First-principles data

crystal & space group & theory & net magnetic moment [μB per atom] \\
\hline
Ba3H4S5 & P-3m1 & HSE06+D3 & 0.00 \\
tetragonal niobium ruthenium hydride Nb2RuH2 & I4/mmm & DFT-r2SCAN & 0.00 \\
trigonal calcium titanium nitride CaTi2N3 & P-3m1 & DFT-r2SCAN & 0.00 \\
tetragonal lanthanum nickel copper germanide LaNiCuGe2 & I-4m2 & r2SCAN+rVV10 & 0.00 \\
hexagonal nickel aluminum silicide Ni2AlSi & P6_3/mmc & DFT-r2SCAN & 0.00 \\
monoclinic YB3O6 & C2/c & r2SCAN+rVV10 & 0.00 \\
cubic PtHgIn intermetallic & F-43m & DFT-r2SCAN & 0.00 \\
Cd(NO3)Br & Pc & HSE06+D3 & 0.00 \\